{"formula": "vacancy-compensated Ba-doped Pca2₁ ZrO₂, Ba on 3.12% of cation sites and vacancies on 1.56% of O sites", "case": "clamped to the polar phase's (001) plane at +2% biaxial strain, in its own lowest orientation, one quasi-random Zr31BaO63 cell", "xc": "HSE06 on r2SCAN+rVV10 geometries", "remark": "not checked against measurements", "ΔE relative to the polar Pca2_1 film [meV per formula unit]": -15.1}
{"formula": "AlCo", "sg": "Pm-3m", "case": "sulfur trapped by the aluminum vacancy, S next to 8 Co and 6 Al, including the vacancy's formation, S taken from H2S with release of H2, removed Al referred to the pure element", "xc": "r2SCAN+rVV10 on rescaled r2SCAN geometries", "remark": "not checked against measurements; run without spin, though r2SCAN would give the crystal moments", "heat of solution without zero-point correction [eV]": 3.34, "heat of solution with the ZPE correction calculated in r2SCAN [eV]": 3.23}
{"formula": "cyclo[CH₂CH₂CHCHCH]* → CpH* + H* on Ru(10-11)", "xc": "rev-vdW-DF2", "remark": "this method missed its lab check", "activation barrier relative to the adsorbed reactant [eV]": 0.12}
{"formula": "gaseous HfCpBr", "case": "name: bromo(cyclopentadienyl)hafnium", "xc": "binary-encounter-Bethe (BEB) theory on Hartree-Fock orbitals with an ωB97M-V threshold", "remark": "not checked against measurements; Hartree-Fock's electronic state may differ from DFT's; a ground state's spin is unsure; spin-contaminated", "maximum total electron-impact ionization cross section [Å²]": 19.8, "electron kinetic energy at the ionisation cross-section peak (E_peak) [eV]": 66}